DFT results

Task: estimate the BEEF-vdW result for a (11-20) film of SrAl (about 9 Å thick, with Sn for the outermost Al).
Answer: work function 3.46 eV

Q: What does OFR2 give for the orthorhombic Ge6 Mo1 Nb2 (0 0 1) surface (space group C222) (13.4 Å film)?
A: The work function is 4.09 eV.

Task: estimate the r2SCAN+rVV10 result for Pb substituting for In (Pb(In)) in orthorhombic Ca1 Cl3 In1 (space group Cmcm) (1 in 6).
Answer: net spin magnetization integrated over the cell 1 μ_B and max. atomic spin moment m_s 0.341 μ_B

Task: estimate the r²SCAN result for Sc5CO5 (space group C2/m).
Answer: cell parameter a 10.04 Å, lattice parameter b 4.388 Å, unit-cell parameter c 6.289 Å, ρ 4.010 g/cm3, mean nearest-neighbor separation 2.165 Å and angle between the a and c axes of the conventional cell 108.8 deg

Q: What does GGA-PBEsol give for P substituting for S (P(S)) (site 6 of 6) in triclinic Cd4 Hg3 S6 Se1 (space group P1) (1 in 12)?
A: The ΔE_sub is 1.73 eV.

Task: estimate the HSE result for a (100) film of Hf2 In5 (about 10 Å thick).
Answer: density of electronic states g(E) within roughly 0.2 eV on either side of the Fermi level 0.556 states/eV per atom

Q: What does r²SCAN give for a neutral Ag-on-W antisite (4-fold site) in YAgW2O8 (space group C2/m) (24-atom cell, from the pure elements) (remark: doubtful)?
A: The defect formation energy is 12.78 eV.

Task: estimate the r2SCAN+D3(BJ)-ATM result for ScZnSn (space group Pnma).
Answer: density of electronic states g(E) within roughly 0.4 eV on either side of the Fermi level 0.490 states/eV per atom

Q: What does HISS+SOC give for the (110) surface of La2AgP2O (space group C2/m) (12.1 Å film)?
A: The electron affinity χ is 2.11 eV.

Task: estimate the SOGGA result for the (101) surface of Ti6CBi2 (space group I4/mmm) (4.8 Å film).
Answer: density of electronic states g(E) within roughly 0.2 eV on either side of the Fermi level 1.237 states/eV per atom

Task: estimate the HSE result for the tetragonal Pt7 Ti1 (1 0 0) surface (space group I4/mmm) (7.8 Å film).
Answer: calculated VBM–CBM gap 0.00 eV

Q: What does r2SCAN0 give for zinc-blende CdSe (space group F-43m)?
A: The calculated maximum bandgap in the neighbourhood of the Fermi energy is 2.421 eV and the calculated E_LUMO − E_HOMO is 2.421 eV.
When CdSe (F-43m) is measured, the band gap is 1.7 eV (sphalerite, 300 K, direct).